{"formula": "KAuC2", "sg": "#123", "xc": "DFT (r2SCAN)", "stiffness matrix element C11 [GPa]": 29.5, "stiffness matrix element C12 [GPa]": 15.6, "stiffness matrix element C13 [GPa]": 1.1, "stiffness matrix element C33 [GPa]": 433, "stiffness matrix element C44 [GPa]": 1.4, "stiffness matrix element C66 [GPa]": 16.9}
{"formula": "YPt5As", "sg": "#123", "xc": "DFT (r2SCAN)", "stiffness matrix element C11 [GPa]": 254, "stiffness matrix element C12 [GPa]": 184, "stiffness matrix element C13 [GPa]": 142, "stiffness matrix element C33 [GPa]": 282, "stiffness matrix element C44 [GPa]": 52.6, "stiffness matrix element C66 [GPa]": 89.3}
{"formula": "Zr4Co4Si7", "sg": "#139", "xc": "DFT (r2SCAN)", "stiffness matrix element C11 [GPa]": 375, "stiffness matrix element C12 [GPa]": 120, "stiffness matrix element C13 [GPa]": 85.2, "stiffness matrix element C33 [GPa]": 367, "stiffness matrix element C44 [GPa]": 112, "stiffness matrix element C66 [GPa]": 140}
{"formula": "CoFe3Cr2(PO4)6", "sg": "#146", "xc": "r2SCAN+U", "stiffness matrix element C15 [GPa]": -1.1}
{"formula": "Dy2ReC2", "sg": "#62", "xc": "DFT (r2SCAN)", "stiffness matrix element C11 [GPa]": 251, "stiffness matrix element C12 [GPa]": 58.6, "stiffness matrix element C13 [GPa]": 83.2, "stiffness matrix element C22 [GPa]": 297, "stiffness matrix element C23 [GPa]": 66.8, "stiffness matrix element C33 [GPa]": 227}
{"formula": "PtScTaO6", "sg": "#102", "xc": "DFT (r2SCAN)", "stiffness matrix element C11 [GPa]": 270, "stiffness matrix element C12 [GPa]": 205, "stiffness matrix element C13 [GPa]": 173, "stiffness matrix element C33 [GPa]": 442, "stiffness matrix element C44 [GPa]": 92.0, "stiffness matrix element C66 [GPa]": 212}
{"formula": "Zr4Ga3", "sg": "#191", "xc": "DFT (r2SCAN)", "stiffness matrix element C11 [GPa]": 238, "stiffness matrix element C12 [GPa]": 46.5, "stiffness matrix element C13 [GPa]": 59.7, "stiffness matrix element C33 [GPa]": 235, "stiffness matrix element C44 [GPa]": 83.4}
{"formula": "TmBe13", "sg": "#226", "xc": "DFT (r2SCAN)", "stiffness matrix element C11 [GPa]": 315, "stiffness matrix element C12 [GPa]": 15.6, "stiffness matrix element C44 [GPa]": 123}
{"formula": "Pt2Ag2Au5", "sg": "#2", "xc": "DFT (r2SCAN)", "stiffness matrix element C11 [GPa]": 226, "stiffness matrix element C12 [GPa]": 138, "stiffness matrix element C13 [GPa]": 130, "stiffness matrix element C22 [GPa]": 225, "stiffness matrix element C23 [GPa]": 133, "stiffness matrix element C33 [GPa]": 224}
{"formula": "Ta4MnFe3", "sg": "#123", "xc": "DFT (r2SCAN)", "stiffness matrix element C11 [GPa]": 382, "stiffness matrix element C12 [GPa]": 145, "stiffness matrix element C13 [GPa]": 141, "stiffness matrix element C33 [GPa]": 386, "stiffness matrix element C44 [GPa]": 82.1, "stiffness matrix element C66 [GPa]": 81.7}
{"formula": "CePtSn", "sg": "Pnma", "xc": "DFT (r2SCAN)", "stiffness matrix element C44 [GPa]": 44.2, "stiffness matrix element C55 [GPa]": 37.5, "stiffness matrix element C66 [GPa]": 38.6}
{"formula": "VBe12 (vanadium beryllide)", "sg": "#139", "xc": "DFT (r2SCAN)", "stiffness matrix element C11 [GPa]": 381, "stiffness matrix element C12 [GPa]": -5.6, "stiffness matrix element C13 [GPa]": 25.5, "stiffness matrix element C33 [GPa]": 336, "stiffness matrix element C44 [GPa]": 150, "stiffness matrix element C66 [GPa]": 128}